Calculated properties

NbIr (space group P4/mmm, no. 123), relaxed using the r2SCAN functional by r2SCAN with spin–orbit coupling + Boltzmann transport with a constant mean free path (remark: the same calculation in r2SCAN missed its lab check; the lattice has imaginary phonons at 295 K in one or more functionals) -> low-field Hall coefficient R_0 for H ∥ a at T = 295 K 0.906 ×10⁻¹⁰ m³/C, normal Hall coefficient at 295 K in a weak magnetic field parallel to c (negative for n-type conduction) 0.602 ×10⁻¹⁰ m³/C, ordinary ⟨R_H⟩ (295 K, B → 0, orientation average) 0.805 ×10⁻¹⁰ m³/C